First-principles data

| formula | symmetry | theory | remark | density of states within about 0.2 eV of the Fermi level [states/eV per atom] | mean Fermi velocity [10⁵ m/s] |
|---|---|---|---|---|---|
| AlYPd2 | P4/mmm | PBEsol | doubtful | 0.507 | 5.332 |